Q: What does PBEsol give for the (110) surface of CoSn4 (space group I41/acd) (6.5 Å film)?
A: The workfunction is 4.36 eV.